Formula  Case  Theory  Remark  Result
amorphous GaZnO_x (Ga/Zn = 5/1)  Ga atom (bonded to 4 O; 3.79 Å from the defect) at an O vacancy holding one H (charge +1; as H on metal; the missing O was bonded to 3 Ga; nearest metals Ga at 1.9 Å, Ga at 2.0 Å, Ga at 2.3 Å, Ga at 3.4 Å and Ga at 3.4 Å)  r2SCAN meta-GGA  such values missed their lab check; a learned potential made the glass  quadrupole coupling C_Q of ⁷¹Ga 8.1 MHz; field-gradient asymmetry η 0.85
amorphous GaZnO_x (Ga/Zn = 2/1)  Ga atom (bonded to 4 O; 3.80 Å from the defect) at an O vacancy with one H 3.4 Å away (charge +1; as H on metal; the missing O was bonded to 2 Ga and 1 Zn; the metals nearest to the vacant site are Ga at 1.7 Å, Ga at 2.0 Å, Zn at 2.1 Å, Ga at 3.3 Å and Zn at 3.4 Å)  HSE06 on r²SCAN geometries  such values missed their lab check; a learned potential made the glass  quadrupole coupling C_Q of ⁷¹Ga 22.3 MHz
amorphous In-Ga-Zn oxide (In:Ga:Zn = 1:4:1)  Ga atom (bonded to 5 O; 2.72 Å from the defect) at interstitial H (charge -1; as a hydroxyl; nearest metals Ga at 2.5 Å, Ga at 2.5 Å, Ga at 2.7 Å, Ga at 2.9 Å and Zn at 2.9 Å)  HSE06 on r²SCAN geometries  such values missed their lab check; a learned potential made the glass; metals trap two of the electrons, and in HSE06 such forms are almost never as stable as charge +1; includes a lasting rearrangement of the glass  quadrupole coupling C_Q of ⁷¹Ga -14.2 MHz
amorphous InGaO_x (In/Ga = 1/5)  Ga atom (neighbours O at 1.84, 1.85, 1.90 and 2.28 Å; H at 1.59 Å; nearest metal Ga at 2.99 Å; 1.59 Å from the defect) at an O vacancy holding one H (charge +1; as H on metal; the missing O was bonded to 3 Ga; nearest metals Ga at 1.8 Å, Ga at 2.0 Å, Ga at 2.1 Å, Ga at 3.1 Å and Ga at 3.6 Å)  r2SCAN meta-GGA  such values missed their lab check; a learned potential made the glass  quadrupole coupling C_Q of ⁷¹Ga 7.3 MHz; field-gradient asymmetry η 0.82
a-Ga₂O₃  Ga atom (bonded to 5 O; to 4 O without the defect; 3.78 Å from the defect) at interstitial H (charge -1; as a hydroxyl; nearest metals Ga at 2.5 Å, Ga at 2.5 Å, Ga at 2.8 Å, Ga at 2.9 Å and Ga at 3.1 Å)  LAK on r²SCAN geometries  such values missed their lab check; a learned potential made the glass; metals trap two of the electrons  quadrupole coupling C_Q of ⁷¹Ga 18.4 MHz
amorphous InGaO_x (In/Ga = 1/2)  Ga atom (neighbours O at 1.86, 1.91, 1.98, 2.00 and 2.14 Å; nearest metal Ga at 2.81 Å; 3.72 Å from the defect) at an O vacancy (charge +2; the missing O was bonded to 1 In and 2 Ga; nearest metals Ga at 1.8 Å, In at 2.1 Å, Ga at 2.6 Å, Ga at 3.2 Å and In at 3.3 Å)  r2SCAN meta-GGA  such values missed their lab check; a learned potential made the glass; includes a lasting rearrangement of the glass  quadrupole coupling C_Q of ⁷¹Ga 13.2 MHz; field-gradient asymmetry η 0.49
amorphous In-Ga-Zn-O (In:Ga:Zn = 1:3:2)  Ga atom (bonded to 4 O; 3.21 Å from the defect) at an O vacancy holding one H (charge +1; as H on metal; the missing O was bonded to 2 In and 1 Ga; nearest metals In at 1.9 Å, In at 2.1 Å, Ga at 2.8 Å, Zn at 3.3 Å and Ga at 3.4 Å)  LAK on r²SCAN geometries  such values missed their lab check; a learned potential made the glass  quadrupole coupling C_Q of ⁷¹Ga 12.1 MHz
amorphous GaZnO_x (Ga/Zn = 1/1)  Ga atom (with a share of the trapped electrons; neighbours O at 1.87, 1.92 and 1.93 Å; nearest metal Ga at 2.64 Å; 1.58 Å from the defect) at an O vacancy (charge 0; the missing O was bonded to 3 Ga; nearest metals Ga at 1.6 Å, Ga at 1.7 Å, Ga at 2.4 Å, Zn at 3.0 Å and Zn at 3.4 Å)  HSE06 on r²SCAN geometries  such values missed their lab check; a learned potential made the glass  quadrupole coupling C_Q of ⁷¹Ga -14.5 MHz; field-gradient asymmetry η 0.61
amorphous In-Ga-Zn-O (In:Ga:Zn = 2:3:1)  Ga atom (bonded to 4 O at 1.83 to 1.88 Å) (the 3rd highest in coupling of 5 such), melt-quench model no. 3, without defects  r2SCAN meta-GGA  such values missed their lab check; a learned potential made the glass  quadrupole coupling C_Q of ⁷¹Ga 14.1 MHz; field-gradient asymmetry η 0.35